vacant O site in amorphous Ga–Sn oxide (Ga:Sn = 1:1), per-site values, averaged / DFT-HSE06 (remark: a learned potential made the glass; probably too shallow; leaves out levels buried in the valence band, so may be too shallow; some of its traps are shallow in r2SCAN, and may ionise in a larger cell) / occupied Kohn–Sham defect level relative to the CBM, q = 0 -1.69 eV